Computed values

- rhombohedral LiAg₄Fe₃F₁₄ [R-3m]: r²SCAN (remark: the magnetic order is undecided) maximum on-site magnetic moment 3.94 μB, magnetization 0.20 T, energy gain of the FM state over the most stable alternative spin configuration -63 meV per magnetic atom
- Li2CoO2 [P-3m1]: HSE06 (remark: the magnetic order is undecided) maximum on-site magnetic moment 2.64 μB, magnetization 0.00 T, energy gain of the FM state over the most stable alternative spin configuration -1 meV per magnetic atom
- PmMn2Ge2 [I4/mmm]: r²SCAN (remark: 4f moments left out) maximum on-site magnetic moment 3.62 μB, magnetization 0.00 T, magnitude of the spin polarisation of the Fermi-level density of states 0.00 %, energy gain of the FM state over the most stable alternative spin configuration -71 meV per magnetic atom
- trigonal Ti₄CO₄ [P-3]: r2SCAN+rVV10 maximum on-site magnetic moment 0.62 μB, magnetization 0.00 T, magnitude of the spin polarisation of the Fermi-level density of states 0.00 %, energy gain of the FM state over the most stable alternative spin configuration -8.3 meV per magnetic atom
- triclinic AgAuCF₆ [P-1]: r2SCAN+rVV10 maximum on-site magnetic moment 0.33 μB, magnetization 0.00 T, magnitude of the spin polarisation of the Fermi-level density of states 0.00 %, energy gain of the FM state over the most stable alternative spin configuration -22 meV per magnetic atom
- Zn3FeO4 [Pmc21]: r2SCAN+U maximum on-site magnetic moment 3.30 μB, magnetization 0.00 T, energy gain of the FM state over the most stable alternative spin configuration -66 meV per magnetic atom
- monoclinic Ag₂NiCl₆ [C2/m]: r2SCAN+U maximum on-site magnetic moment 1.68 μB, magnetization 0.00 T, energy gain of the FM state over the most stable alternative spin configuration -6 meV per magnetic atom
- tetragonal Ag₂CrSi [I4/mmm]: r²SCAN maximum on-site magnetic moment 3.11 μB, magnetization 0.00 T, magnitude of the spin polarisation of the Fermi-level density of states 0.00 %, energy gain of the FM state over the most stable alternative spin configuration -27 meV per magnetic atom
- tetragonal Ag₂RuF₆ [P4₂/mnm]: r²SCAN (remark: the magnetic order is undecided) maximum on-site magnetic moment 1.16 μB, magnetization 0.17 T, energy gain of the FM state over the most stable alternative spin configuration 0.0 meV per magnetic atom
- orthorhombic LaNiMn₂N₃ [P2₁2₁2₁]: r²SCAN maximum on-site magnetic moment 2.86 μB, magnetization 0.00 T, magnitude of the spin polarisation of the Fermi-level density of states 0.00 %
- Co3Zn3Ge4 [Im-3m]: r²SCAN (remark: the magnetic order is undecided) maximum on-site magnetic moment 0.60 μB, magnetization 0.00 T, magnitude of the spin polarisation of the Fermi-level density of states 3 %, energy gain of the FM state over the most stable alternative spin configuration -3.1 meV per magnetic atom
- orthorhombic Fe₂Sc₂Sb₂O₉ [Pbam]: r2SCAN+U+rVV10 maximum on-site magnetic moment 3.73 μB, magnetization 0.00 T, energy gain of the FM state over the most stable alternative spin configuration -130.3 meV per magnetic atom
- orthorhombic Cr₅B₄ [Cmcm]: r²SCAN maximum on-site magnetic moment 0.81 μB, magnetization 0.00 T, magnitude of the spin polarisation of the Fermi-level density of states 0.00 %
- monoclinic NiSnSb₂S₆ [P2₁/c]: r2SCAN+rVV10 maximum on-site magnetic moment 1.38 μB, magnetization 0.00 T, energy gain of the FM state over the most stable alternative spin configuration -11 meV per magnetic atom
- triclinic NiMo₆S₈ [P-1]: r²SCAN maximum on-site magnetic moment 1.09 μB, magnetization 0.00 T, magnitude of the spin polarisation of the Fermi-level density of states 0.00 %, energy gain of the FM state over the most stable alternative spin configuration -6 meV per magnetic atom
- orthorhombic Cr₂SiO₄ [Fddd]: r2SCANh maximum on-site magnetic moment 2.98 μB, magnetization 0.00 T, energy gain of the FM state over the most stable alternative spin configuration -167 meV per magnetic atom
- orthorhombic MnPd₄H [Cmmm]: r²SCAN maximum on-site magnetic moment 4.24 μB, magnetization 0.75 T, magnitude of the spin polarisation of the Fermi-level density of states 46 %, energy gain of the FM state over the most stable alternative spin configuration 13 meV per magnetic atom
- monoclinic Ti₆MnGe [C2/m]: r²SCAN maximum on-site magnetic moment 0.49 μB, magnetization 0.00 T, magnitude of the spin polarisation of the Fermi-level density of states 0.00 %, energy gain of the FM state over the most stable alternative spin configuration -9 meV per magnetic atom
- monoclinic Ni₂ZrS₄ [P2/m]: r2SCAN+rVV10 maximum on-site magnetic moment 1.27 μB, magnetization 0.00 T, energy gain of the FM state over the most stable alternative spin configuration -183 meV per magnetic atom
- monoclinic FeTaO₄ [P2/c]: r2SCAN+U+rVV10 maximum on-site magnetic moment 3.99 μB, magnetization 0.00 T, energy gain of the FM state over the most stable alternative spin configuration -23.2 meV per magnetic atom [measured: FeTaO4 (P42/mnm): ordered moment = 2.96 μB (for Fe, 77 K)]
- BaCuFeF6 [Pnma]: r2SCAN+U (remark: the magnetic order is undecided) maximum on-site magnetic moment 3.73 μB, magnetization 0.47 T, magnitude of the spin polarisation of the Fermi-level density of states 100 %
- CdMn2UO6 [R3]: r2SCAN+U+rVV10 maximum on-site magnetic moment 4.11 μB, magnetization 0.00 T, energy gain of the FM state over the most stable alternative spin configuration -25 meV per magnetic atom
- rhombohedral Mn₇F₁₂ [R-3]: HSE06 maximum on-site magnetic moment 4.28 μB, magnetization 0.00 T, energy gain of the FM state over the most stable alternative spin configuration -20 meV per magnetic atom
- monoclinic LaYIrO₅ [C2/m]: r2SCAN+rVV10 (remark: the magnetic order is undecided) maximum on-site magnetic moment 0.43 μB, magnetization 0.00 T, magnitude of the spin polarisation of the Fermi-level density of states 0.00 %, energy gain of the FM state over the most stable alternative spin configuration -2 meV per magnetic atom
- monoclinic Cu₃VS₃ [C2/m]: r2SCAN+rVV10 maximum on-site magnetic moment 1.93 μB, magnetization 0.21 T, magnitude of the spin polarisation of the Fermi-level density of states 96 %, energy gain of the FM state over the most stable alternative spin configuration 15.8 meV per magnetic atom
- trigonal Co₂RhSi [P-3m1]: r²SCAN maximum on-site magnetic moment 1.87 μB, magnetization 0.00 T, magnitude of the spin polarisation of the Fermi-level density of states 0.00 %, energy gain of the FM state over the most stable alternative spin configuration -5 meV per magnetic atom
- tetragonal Mn₂CuAl [P4/mmm]: r²SCAN maximum on-site magnetic moment 3.64 μB, magnetization 0.00 T, magnitude of the spin polarisation of the Fermi-level density of states 0.00 %, energy gain of the FM state over the most stable alternative spin configuration -38 meV per magnetic atom
- ZrCrFe [Cmcm]: r²SCAN maximum on-site magnetic moment 2.54 μB, magnetization 0.44 T, magnitude of the spin polarisation of the Fermi-level density of states 32 %, energy gain of the FM state over the most stable alternative spin configuration -120 meV per magnetic atom
- cubic CsFeSiO₄ [F-43m]: r2SCAN+U maximum on-site magnetic moment 3.80 μB, magnetization 0.00 T, energy gain of the FM state over the most stable alternative spin configuration -19 meV per magnetic atom
- NaFePd2 [P4/mmm]: r²SCAN maximum on-site magnetic moment 3.44 μB, magnetization 0.00 T, magnitude of the spin polarisation of the Fermi-level density of states 0.00 %, energy gain of the FM state over the most stable alternative spin configuration -29 meV per magnetic atom
- rhombohedral GaCrMoTe₄ [R3m]: r²SCAN (remark: the magnetic order is undecided) maximum on-site magnetic moment 3.20 μB, magnetization 0.19 T, energy gain of the FM state over the most stable alternative spin configuration 0.0 meV per magnetic atom
- hexagonal FeAs [P6₃/mmc]: r²SCAN maximum on-site magnetic moment 2.49 μB, magnetization 0.00 T, magnitude of the spin polarisation of the Fermi-level density of states 0.00 %, energy gain of the FM state over the most stable alternative spin configuration -68.8 meV per magnetic atom [measured: FeAs (MnP type, Pnma): ordered moment = 0.51 μB (for Fe, double-helix order)]